| Compound | Case | Method | Net spin on all the Mo atoms [electrons] | Net spin on all the O atoms [electrons] | Net spin on all the Zr atoms [electrons] |
|---|---|---|---|---|---|
| monoclinic O2Zr | Mo substituting for Zr, net charge 0, spin quantum number 1, approx. C1 local symmetry | PBEsol on HSE06 geometries | 1.50 | 0.40 | 0.10 |